| crystal | case | theory | remark | Δns in the atomic sphere relative to the same atom without the defect |
|---|---|---|---|---|
| amorphous InGaZnO4 (a-InGaZnO4) | In atom (with a share of the trapped electrons; neighbours O at 2.08, 2.21, 2.29 and 2.58 Å; nearest metal Ga at 2.59 Å; 3.55 Å from the defect) at interstitial H (charge -1; as a hydroxyl; nearest metals Zn at 2.4 Å, Zn at 2.5 Å, Ga at 2.5 Å, Ga at 2.5 Å and In at 2.8 Å) | r2SCAN meta-GGA | a learned potential made the glass; metals trap two of the electrons, and in HSE06 such forms are almost never as stable as charge +1 | 0.21 |